DFT results

DSH predicts that K6OSe2 (P-3m1) (strained +1.5% in shear between [1-100] and [0001]) has a calculated Eg (direct) of 3.848 eV and a 50th-percentile optical transition energy of 8.035 eV.

HSE06 gives LiYTi2O6 (R3) (-0.5% uniaxial strain along [11-20]) a calculated Eg (direct) of 4.878 eV, a strain energy Es of 0.181 meV per atom and a uniaxial stress (tension positive) of -1.023 GPa.

M08-HX predicts that Al5Ga3As6Sb2 (Cm) has a calculated Eg (direct) of 3.448 eV.

HSE12 predicts that Ga4Si2TeSe (I-4) has a calculated Eg (direct) of 1.666 eV.